reaction Ru(C6H6)* → Ru(cyclo[CCHCHCHCHCH])* + H* on Ru/Si-terminated CsCl-type RuSi(110) precovered with 14.4 Si per nm², A = 0.97 nm² by rev-vdW-DF2 (remark: the surface itself rearranges; the barrier may be too low, as DFT didn't follow the whole path) → C-H separation at the saddle point for the dissociating bond 1.73 Å, modulus of the imaginary harmonic frequency of the transition structure on a rigid slab 578 cm⁻¹, q_Bader(ads) at the TS -1.09 e, zero-point energy contribution to the forward activation barrier -0.16 eV
amorphous In-Ga oxide (In:Ga = 1:2), O atom (neighbours Ga at 1.93 Å (which has 5 O), Ga at 2.04 Å (5 O), In at 2.28 Å (6 O), In at 2.32 Å (6 O)), defect-free, quenched sample 4 by DFT-r2SCAN (remark: not checked against measurements; a learned potential made the glass) → O 1s binding energy shift in the initial-state approximation, relative to the O mean in the pristine film 0.60 eV
a single Cr adatom at an A step (with a square microfacet) of Rh(111) by transition-state theory on r²SCAN+rVV10 with PBEsol's prefactor (remark: this method missed its lab check on barriers; the slab's magnetism may be an artefact; only a scale, as the barrier is under 3 kT) → adatom jump rate per path on the terrace at 250 °C 3.3e+11 s⁻¹, adatom jump rate per path on the terrace at 400 °C 5.4e+11 s⁻¹
ruthenium monoaluminide [Pm-3m, No. 221], random distribution of aluminum vacancies, defect site fraction 6.1/100 overall, 12% on Al sites, FM initial guess, static ions, mean over x, y and z by r²SCAN + Kubo-Greenwood on PBEsol geometries (remark: this functional tends to overestimate metals' moments; relaxed without spin) → spin-up residual resistivity (spin parallel to the initial moments) 82 micro-ohm cm, residual electrical resistivity of the down-spin subband alone (initial moments taken as spin up) 92 micro-ohm cm
aqueous [Co(C3H3O4)(H2O)5]²⁺, octahedral, singlet, ligand bound by 1 carboxyl O, protonated at carboxyl O; ligand, in any protonation state: malonate by ωB97M-V/SMD//B3LYP-D4 with no outer waters → Wiberg bond order of the Co–O(carboxyl) bond 0.45, lowest Co–OH2 Wiberg bond index 0.30, maximum Co–OH₂ Wiberg bond index 0.40
Pca2₁ ZrO2 with 6.25% Al on cation sites and 3.12% H on anion sites, fully relaxed, one Zr30Al2O62H2 SQS, uniform switching through the tetragonal P4_2/nmc structure by r²SCAN+rVV10 (remark: not checked against measurements) → ΔEsw (switching barrier) 45.5 meV per formula unit, energy difference between the reversed and initial states at fixed dopant positions 35.7 meV per formula unit, half the switched polarization along c 48.0 μC/cm²
Si diffusion along the coincidence interface of Rh(111) with bcc Ta(110), matched at 6:5 surface cells, rotated by 19.5°, Ta strained by -0.4% and -2.4% by DFT-r2SCAN (remark: this method missed its lab check; an idealized interface; metastable, as the host can rebuild around the defect; may depend on the cell's width) → Em of the substitutional Si–Rh vacancy pair along [-101] 0.98 eV, Em of the substitutional Si–Rh vacancy pair along [1-21] 0.98 eV
3-atom Zn cluster supported on α-cristobalite SiO2(101) with a single-silanol density of 4.9 nm⁻², minimum-energy configuration found, non-reacted with the surface by rev-vdW-DF2 (remark: the same calculation in r2SCAN+rVV10 missed its lab check) → −E_form per atom of the adsorbed cluster, relative to isolated adatoms (positive = stable) 0.05 eV, single-atom removal energy, referenced to an isolated adatom on the surface 0.12 eV, formation energy per atom relative to the bulk metal 0.93 eV, energy released per atom on forming the adsorbed cluster from free gas-phase atoms (positive if exothermic) 0.17 eV
amorphous In-Zn oxide (In:Zn = 1:1), O atom (neighbours Zn at 1.99 Å (which has 4 O), In at 2.10 Å (6 O), In at 2.23 Å (6 O), In at 2.28 Å (5 O)), defect-free, quenched sample 5 by r²SCAN ΔSCF (remark: not checked against measurements; a learned potential made the glass) → XPS chemical shift ΔEb of the O 1s level relative to its mean in the defect-free film -0.01 eV
reaction Mo(cyclo[CCHCHCHCHCH])* → Mo* + cyclo[CCHCHCHCHCH]* on Mo/Si-terminated tetragonal MoSi2(110) by rev-vdW-DF2 (remark: this method puts whole depositions too far uphill) → energy change of the surface reaction, each species adsorbed on its own 1.34 eV
cadmium(II) telluride [F-43m, No. 216], substitutional Al on the Cd site at the Cd-core 30° Shockley partial, Burgers vector 1/6⟨112⟩, line along ⟨110⟩, glide plane (111), core structure: glide set, unreconstructed, one defect per 18.5 Å of line by DFT-r2SCAN (remark: this method missed its lab check in Si; includes the potential of a charged line, which depends on the cell) → defect–dislocation binding energy at EF = EV + 0.36 eV, positive for attraction -0.15 eV, defect–dislocation binding energy at EF = EV + 1.12 eV, positive for attraction 0.67 eV
carbon [Fd-3m, No. 227], Ca substitutional (CaC), charge state +2, 2 unpaired electrons, free-carrier scattering neglected, defect concentration 1 × 10²⁰ cm⁻³ by r²SCAN + T-matrix and Boltzmann transport (remark: this method missed its lab check on dopants that give free carriers; leaves out scattering by the defect's spin or reorientation; rough, as its spin state depends on the k-points) → average phonon-defect relaxation rate 1/τ at 4 THz, mass mismatch only 0.27 ns⁻¹, average phonon-defect relaxation rate 1/τ at 6 THz, mass mismatch only 1.7 ns⁻¹, average phonon-defect relaxation rate 1/τ at 8 THz, mass mismatch only 8.1 ns⁻¹, average phonon-defect relaxation rate 1/τ at 12 THz, mass mismatch only 160 ns⁻¹, average phonon-defect relaxation rate 1/τ at 16 THz, mass mismatch only 130 ns⁻¹, average phonon-defect relaxation rate 1/τ at 24 THz, mass mismatch only 70 ns⁻¹
BAs [F-43m], in shear on (110) along [1-10], other stresses relaxed by DFT-r2SCAN → minimum B–As distance at maximum stress among atoms that are neighbors in the unstrained crystal 2.09 Å, maximum B–As bond length at peak stress (bonds as defined in the unstrained crystal) 2.16 Å
amorphous GaZnO_x (Ga/Zn = 1/1), O atom (of a hydroxyl; neighbours Ga at 1.87 Å (which has 4 O), Zn at 2.00 Å (4 O); H at 0.966 Å; 0.97 Å from the defect) at interstitial H (charge +1; as a hydroxyl; nearest metals Ga at 2.4 Å, Zn at 2.6 Å, Ga at 3.2 Å, Zn at 3.4 Å and Zn at 3.6 Å) by DFT-r2SCAN (remark: not checked against measurements; a learned potential made the glass; includes a lasting rearrangement of the glass; without the cell's charged background, about 0.2 eV higher per unit of positive charge; with the core hole its sign may differ) → O 1s binding energy shift in the initial-state approximation, relative to the O mean in the pristine film 0.72 eV, initial-state O 1s core-level binding energy shift relative to the same atom in the defect-free structure 1.01 eV
α-beryllia, substitutional S on the O site (SO), charge-neutral by PBEsol (partly with r²SCAN force constants) + T-matrix (remark: not checked against measurements) → lowest resonant phonon-scattering frequency, sharp or broad, from the scattering phase shifts 8.4 THz
a-In–Ga–Zn–O with cation ratio In:Ga:Zn = 2:3:1, Ga atom (bonded to 4 O; to 5 O without the defect; 3.14 Å from the defect) at interstitial H (charge -1; as a hydroxyl; nearest metals In at 2.6 Å, Ga at 2.6 Å, In at 2.7 Å, Ga at 2.8 Å and In at 2.8 Å) by DFT-r2SCAN (remark: not checked against measurements; a learned potential made the glass; metals trap two of the electrons, and in HSE06 such forms are almost never as stable as charge +1; includes a lasting rearrangement of the glass; without the cell's charged background, about 0.2 eV higher per unit of positive charge; with the core hole its sign may differ) → Ga 1s binding energy shift in the initial-state approximation, relative to the Ga mean in the pristine film 0.05 eV, initial-state Ga 1s core-level binding energy shift relative to the same atom in the defect-free structure -0.24 eV
silicon (100) surface in the 2×1 reconstruction with one chlorine atom at each end of every dimer, etch step (*Si)2(*SiCl)Si• + PF5(g) → (*Si)2(*SiCl)SiF + PF4(g) (the dangling bond taking F from PF5), in-plane cell area of 1.18 nm² by HSE06-D3(BJ)//r²SCAN+rVV10 (remark: its k-points omit Γ, so the gap may be too wide) → calculated Eg of the thin slab before reaction, surface states included 1.48 eV, pre-reaction highest occupied energy level of the slab with respect to vacuum -6.32 eV, lowest unoccupied orbital energy of the initial slab on the absolute vacuum scale -4.84 eV, calculated thin-slab band gap including surface states at the transition state 0.63 eV, calculated band gap Eg of the thin slab after reaction (surface states included, any gas-phase product removed) 1.95 eV, highest occupied energy level of the slab relative to vacuum after the reaction step and removal of any gaseous product -6.61 eV
Co atom inserted into amorphous Na2Si2O5, charge state +3, EF at midgap, averaged over the lowest-energy site of each cell by PBEsol on r²SCAN geometries (remark: not checked against measurements; a learned potential made the glass) → solution energy relative to bulk Co 4.55 eV, formation energy with μ_Co set to the energy of an isolated Co atom -1.27 eV
amorphous In-Ga-Zn oxide (In:Ga:Zn = 1:4:1), O atom (bonded to 3 Ga; 3.38 Å from the defect) at an O vacancy holding one H (charge -1; as H on metal; the missing O was bonded to 1 In and 2 Ga; nearest metals In at 1.8 Å, Ga at 1.8 Å, Ga at 2.4 Å, Ga at 3.2 Å and Ga at 3.3 Å) by DFT-r2SCAN (remark: not checked against measurements; a learned potential made the glass; metals trap two of the electrons, and in HSE06 such forms are almost never as stable as charge +1; without the cell's charged background, about 0.2 eV higher per unit of positive charge; with the core hole its sign may differ) → O 1s binding energy shift in the initial-state approximation, relative to the O mean in the pristine film -0.38 eV, initial-state O 1s core-level binding energy shift relative to the same atom in the defect-free structure 0.03 eV
the reaction Al(CH3)2Cl* → Al(CH3)Cl* + CH3* on Al/Rh-terminated RhAl(110) precovered with 11.9 F per nm², 1.01 nm² cell by optB88-vdW//rev-vdW-DF2 (remark: the same calculation in rev-vdW-DF2 missed its lab check on clean surfaces' barriers; the surface itself rearranges; the layer rearranges into a higher form than its reference, and a lower one may exist; an adsorbed state may be short-lived; it may split as it lands; the layer has a lower arrangement that the search missed; the saddle has no imaginary mode on a rigid slab; may include a further rebuilding of the surface) → intrinsic activation energy of the surface step, from the adsorbed reactant 0.00 eV
pristine C54 TiSi2(001), surface Si atom (bonded to 2 Si and 3 Ti, and to O of the adsorbate; level with the adsorbate-free surface's top heavy atom) beside intact adsorbed HCHO, adsorbate coverage of 0.64 per nm² by r²SCAN+rVV10 (remark: the thin slab distorts; the surface is metastable, as it has a lower form) → shortest Si–Si bond length 2.51 Å, largest bond length d(Si–Si) 2.54 Å, smallest bond length d(Si–Ti) 2.60 Å, longest Si–Ti bond length 2.95 Å, silicon–oxygen bond distance to the adsorbate 1.80 Å
wurtzite GaN [P63mc], As on N's site next to Fe on Ga's site, charge -1, spin 2, about C1 symmetry, nucleus: As with 3 Ga at 2.26 Å and 1 Fe at 2.31 Å, part of the defect, 2.31 Å from the atom with the most spin by r²SCAN on HSE06 geometries (remark: the isotropic part lacks core polarization; in a test radical the isotropic part was over 25% off the all-electron value) → A_iso(⁷⁵As) 82.6 MHz, axial hyperfine interaction parameter b for ⁷⁵As (where A∥ = a + 2b) 3.43 MHz
TiAlN2 [I41/amd], Os migration by the vacancy mechanism, an ordered alloy, on N's site, paired with a vacancy of N by DFT-r2SCAN (remark: not checked against measurements; activation energies built on it missed their lab check) → Em (3D) 3.73 eV, E_saddle,max (solute hops) − E_min (solute–vacancy pair) 1.03 eV
complex of F with a Ge dangling bond (three Ge neighbors) in the vicinity of the Ge(001)/GeO2 interface, located in Ge, interface 1 at a distance of 0.8 Å by DFT-r2SCAN (remark: one site in one model; the site was built around H, so may be tight; a lower structure may be missing; not checked against measurements) → binding energy of F relative to a free F atom (positive if bound), charge state 0 before and after binding 4.43 eV, Eb vs. free F atom (EF = EV of Ge, positive if bound) 4.29 eV, energy gained on binding a free fluorine atom when the Fermi level lies at germanium mid-gap 4.16 eV, Eb vs. free F atom (EF = EC of Ge, positive if bound) 4.03 eV
N vacancy with added H and F near the interface of Si3N4 on the polar faces of GaN, 1.4 Å deep in GaN, interface 1, Ga-face (0001) GaN/Si3N4 by DFT-HSE06 (remark: one site in one model) → total spin magnetization in charge state +2 1 μB, largest local magnetic moment by Hirshfeld analysis, on Ga, charge state +2 0.39 μB
a-InGaZnO4 terminated by OH at an areal density of 6.9 nm⁻², band of the O-H stretch of OH bonded to Ga (one mode per cell) at the reacting site after the step O-H* + O-AlCl2* → (O)2AlCl* + HCl (earlier: AlCl3 monomer binds at O-H and loses Cl as HCl), simulation cell of 1.2 nm² by DFT-PBEsol (remark: one small patch, and a learned potential made the glass; other bonds also changed, which the equation doesn't show; the product may have lower forms) → ⟨d⟩ of the stretching bonds 0.971 Å
the reaction Ru(acac)2(CO)2* → Ru(acac)2(CO)* + CO* on Ru(10-15) precovered with 5.9 O per nm², 1.69 nm² cell, acac: acetylacetonate by r²SCAN+rVV10//rev-vdW-DF2 (remark: the same calculation in rev-vdW-DF2 missed its lab check on clean surfaces' barriers; the layer rearranges into a higher form than its reference, and a lower one may exist; the search may have missed a lower arrangement of the layer) → intrinsic activation energy of the surface step, from the adsorbed reactant 0.13 eV
single V adatom on the Fe(100) surface by transition-state theory on r²SCAN+rVV10 with RPBE's prefactor (remark: this method missed its lab check on barriers; functionals disagree on its spin) → single-path hopping rate in the most favourable direction at 25 °C 12000 s⁻¹, single-path hopping rate in the most favourable direction at 100 °C 590000 s⁻¹, single-path hopping rate in the most favourable direction at 250 °C 4.8e+07 s⁻¹, single-path hopping rate in the most favourable direction at 400 °C 5.6e+08 s⁻¹
amorphous InZnO_x (In/Zn = 2/1), Zn atom (bonded to 4 O at 1.90 to 2.00 Å), defect-free, melt-quenched sample 3 by HSE06 on r²SCAN geometries (remark: such values missed their lab check; a learned potential made the glass) → ⁶⁷Zn quadrupole coupling C_Q (eQV_zz/h) 22.2 MHz
HfO2/SiO2/strained-Si0.75Ge0.25(001) stack (Si in-plane lattice parameter), Si atom (bonded to 1 H at 1.48 Å, 2 Si at 2.35 Å and 1 Ge at 2.39 Å; bonded to the added H; 1.6 Å into the Si0.75Ge0.25 from the Si0.75Ge0.25/SiO2 interface at the channel's upper face) at a Si vacancy with added 2 H (charge -1; spin moment 1 μB; 2.5 Å into the Si0.75Ge0.25 from the Si0.75Ge0.25/SiO2 interface at the channel's upper face) in a stack by HSE06 ΔSCF (remark: atoms' shifts narrowly missed their lab check; one small model of the interface; the alloy is an ordered stand-in; the mean of any spin-split line; the frozen core made Si's shifts 12% too large in test molecules) → EB(Si 2p) − ⟨EB⟩(Si 2p inside defect-free Si0.75Ge0.25) -0.45 eV
OH-terminated m-HfO2(-111) (terminal OH: 2.3 nm⁻², bridging OH: 2.3 nm⁻²), C atom (bonded to 2 H, N and C; one of 2 alike) of intact adsorbed SiH3(NEt2), adsorbate coverage of 0.76 per nm² by r²SCAN on r²SCAN+rVV10 geometries → Q_Bader of C (ground state) 0.31 e, q_Bader(C) with the core hole (hole charge included) -0.79 e, Bader electron gain ΔN of the adsorbate in response to core ionization (overestimates the transferred charge) 0.17, max–min spread in initial-state C 1s chemical shifts among like atoms 0.34 eV
interstitial H near the interface of ZrO2/SiO2 on Si(001), 0.3 Å into the amorphous SiO2 from interface 4, the lower (001) face of Si against SiO2, bonded to 1 O at charge +1, bonded to 1 Si at charge -1 by DFT-r2SCAN (remark: one site in one model; one charge is only metastable; its depth differs with its charge; the same calculation in HSE06 missed its lab check) → (+1/0) charge transition level above the Si VBM 0.80 eV, (0/-1) charge transition level above the Si VBM -0.38 eV